Calculated properties

GGA-PBE gives Ru₃ReTa₄ (space group R-3m) a ρ of 15.63 g/cm^3, an E_compound − E_competing phases of 4 meV atom⁻¹, a cohesive energy of 7.91 eV atom⁻¹ and an electronic DOS g(EF) of 0.83 per eV per atom.

r2SCAN+D4 predicts that Li6AsI3 (space group P63mc) has a ρ of 3.23 g/cm^3.